Simulation summary

NdPrTe2 in #160 by r2SCAN+rVV10 → density 6.95 g/cm³, energy above competing phases 1 meV/atom, states at Fermi level 0.31 per eV per atom
ordered CuGa0.5Al1.5 in #115 by DFT-r2SCAN → density 4.91 g/cm³, energy above competing phases 3 meV/atom, cohesive energy 3.75 eV/atom, states at Fermi level 0.27 per eV per atom